DFT results

Within SevenNet-l3i5 (machine-learned potential), trigonal LaLuO2S in P3m1 is found to have an energy of formation of -2.8 eV per atom.
Within r²SCAN, YScSi2O7 in C2/c (C2 order with 33% unlike pairs) is found to have an energy of formation of -3.5 eV per atom.
Within DFT-LDA, tetragonal BaPd2CSe in P4mm is found to have an energy of formation of -0.2 eV per atom.
Within GGA-PBEsol, cubic NiSiAs in F-43m is found to have an energy of formation of -0.2 eV per atom.
L10 NiCu was studied in MACE-MPA-0 (machine-learned potential), where its energy of formation equals 0.0 eV per atom.
Within PET-OMat-S (machine-learned potential), AlP in P-6m2 is found to have an energy of formation of -0.1 eV per atom. When AlP (F-43m) is measured, the formation enthalpy is -166.5 kJ/mol (single crystal, 298 K).
trigonal NbRu2Co3 in P3m1 was studied in GGA-PBEsol, where its energy of formation equals 0.2 eV per atom.
Within GGA-PBE, cubic Na6MnCl8 in Fm-3m is found to have an energy of formation of -1.7 eV per atom.
Within RPBE, ZrTaMo2Si4 in Pmm2 (remark: doubtful: it includes the strain energy of another functional's geometry) is found to have an energy of formation of -0.2 eV per atom.
rhombohedral Lu4Ni9As5 in R-3m was studied in GGA-PBE, where its energy of formation equals -0.6 eV per atom.
GaAlO3 in Cm was studied in SCAN (remark: doubtful: it includes the strain energy of another functional's geometry), where its energy of formation equals -2.7 eV per atom.
Within GGA-PBE, tetragonal ordered In0.25Ga0.75N in P-4m2 (remark: doubtful: it includes the strain energy of another functional's geometry) is found to have an energy of formation of -0.3 eV per atom.